First-principles data

We ran PBEsol on KLaHfTiO6 (space group Pmm2) (-1.2% equibiaxial strain in (100)) (remark: doubtful) and found that its hole mass (harmonic mean over directions) is 2.125 m_e and its energy relative to the unstrained cell is 4.204 meV/atom.

We ran PBE on Ba2SbTaO6 (space group Fm-3m) and found that its hole mass (harmonic mean over directions) is 0.319 m_e.

When Pb2TiSnO6 (space group Pmm2) is calculated with PBEsol, the hole mass (harmonic mean over directions) is 0.559 m_e.

When cubic BaZrO3 (ε_[110] = -1.6%, uniaxial) is calculated with PBE (remark: doubtful), the hole mass (harmonic mean over directions) is 1.248 m_e.

We ran LAK on Mg2SnHfO6 (space group R3) and found that its hole mass (harmonic mean over directions) is 1.931 m_e.

When 4H-SiC (space group P63mc) (-1.5% biaxial strain in the (0001) plane) is calculated with GFN1-xTB (tight binding), the hole mass (harmonic mean over directions) is 1.038 m_e, the energy relative to the unstrained cell is 8.017 meV/atom and the mean in-plane stress, positive in tension is -7.747 GPa. As measured, unstrained SiC (4H, P63mc) has a hole mass of 1 m_e (density-of-states).

We ran LAK on TiSnS4 (space group Imma) and found that its hole mass (harmonic mean over directions) is 0.331 m_e.

We ran PBE on Sc4GeO8 (space group C2/m) (remark: doubtful) and found that its hole mass (harmonic mean over directions) is 6.830 m_e.

When Cd3Hg3Be5ZnS12 (space group P31m) (-4.5% equibiaxial strain in (0001)) is calculated with GLLB-SC, the hole mass (harmonic mean over directions) is 0.475 m_e.

When rhombohedral BiFeO3 (space group R3c) (+0.75% biaxial strain in the (0001) plane) is calculated with TPSS, the hole mass (harmonic mean over directions) is 3.204 m_e and the largest spin moment on one atom is 3.755 μB. Experimentally, unstrained BiFeO3 (perovskite, R3c) has an ordered moment of 3.7 μB (for Fe, neutron diffraction).

When ordered SnS1.25Se0.75 (space group P3m1) (+1.6% equibiaxial strain in (0001)) is calculated with PBE+D3(BJ) (remark: doubtful), the hole mass (harmonic mean over directions) is 0.781 m_e.

When ordered W0.75Mo0.25S2 (space group Imm2) (+0.75% equibiaxial strain in (010)) is calculated with GFN1-xTB (tight binding), the hole mass (harmonic mean over directions) is 0.738 m_e, the energy relative to the unstrained cell is 1.343 meV/atom and the mean in-plane stress, positive in tension is 1.650 GPa.

We ran r2SCAN on TlI (space group Fm-3m) and found that its hole mass (harmonic mean over directions) is 0.396 m_e.

When ordered Hf0.25Zr0.75O2 (space group Pmmm) (at p = 6 GPa) is calculated with optB88-vdW (remark: doubtful), the hole mass (harmonic mean over directions) is 0.714 m_e.

When anatase (TiO2) is calculated with GLLB-SC, the hole mass (harmonic mean over directions) is 1.760 m_e. When it is measured, the hole mass is 0.8 m_e (anatase, 298 K).

When InGa5N6 (space group Cm) (+3% uniaxial strain along [001]) is calculated with r2SCAN, the hole mass (harmonic mean over directions) is 0.427 m_e, the energy relative to the unstrained cell is 10.48 meV/atom and the uniaxial stress, positive in tension is 9.435 GPa.